DFT results

Q: What does DFT-PBEsol give for hcp aluminum (remark: without LO-TO splitting)?
A: The highest optical phonon frequency at Γ is 322 1/cm.

Q: What does PET-OMat-S (machine-learned potential) give for CaMgF<sub>4</sub> (space group P4/mmm, no. 123) (-1% isotropic strain within the (100) plane)?
A: The mean atomic volume is 12.1 Å³ per atom.